DFT results

DFT (LDA) gives In4N2AsSb [P3m1] a formation energy of 0.10 eV per atom.